First-principles data

Q: What does HSE06@PBE give for NaAlI<sub>4</sub> (sodium aluminum iodide) in #62?
A: The theoretical maximum gap around the Fermi energy is 4.478 eV and the theoretical ε(lowest unoccupied) − ε(highest occupied) is 4.478 eV.

Q: What does r2SCAN+rVV10 give for tungsten-site aluminum (site 1 of 3) in TaW<sub>3</sub>S<sub>4</sub>Se<sub>4</sub> in #156 (1 out of 9)?
A: The electronic DOS in a window of about ±0.4 eV centered on the Fermi energy is 0.314 states/eV per atom.

Task: estimate the PBEsol result for a neutral Si vacancy (site 5 of 6) in Ge4Si3 in Cm (42-atom cell).
Answer: mean outward displacement of first-shell atoms from the defect site -0.460 Å and largest displacement of a host atom 0.951 Å

Task: estimate the PBEsol result for the (001) facet of SiGe in #51 (H-passivated thin film, t = 5.6 Å).
Answer: conduction band minimum below the vacuum level 3.44 eV

Task: estimate the PBEsol result for AlInSc<sub>3</sub>N<sub>5</sub> in #44.
Answer: average volume per atom 11.0 Å^3/atom

Task: estimate the r2SCAN result for Nb<sub>2</sub>CN in #38.
Answer: formation energy from the elements -0.85 eV atom⁻¹

Q: What does EAM (force field) give for the (100) facet of NiAl<sub>2</sub> in #12 (film 6.3 angstroms in thickness)?
A: The γ<sub>surf</sub> is 1.61 J/m^2.

Task: estimate the LDA result for the (010) facet of K<sub>4</sub>NaCl<sub>5</sub> in #71 (film 9.2 angstroms in thickness) (remark: doubtful: it includes the strain energy of another functional's geometry).
Answer: γ<sub>surf</sub> 0.21 J/m^2